Calculated properties

crystal & symmetry & method & result \\
\hline
Y$_{3}$GeTe$_{2}$ & C2/m & DFT-PBEsol & density of states within about 0.4 eV of the Fermi level 0.332 states/eV per atom; shear modulus (Hill average) 40.55 GPa; Young's modulus (Hill average) 101.2 GPa; Poisson's ratio (Hill average) 0.248; longitudinal speed of sound in a polycrystal 4.464 km/s; transverse speed of sound in a polycrystal 2.583 km/s \\
Co$_{3}$PtNi$_{3}$ & P6$_{3}$/m & DFT-r2SCAN & density of states within about 0.4 eV of the Fermi level 0.916 states/eV per atom; spin polarisation near the Fermi level -68.13 %; largest spin moment on one atom 2.040 μB \\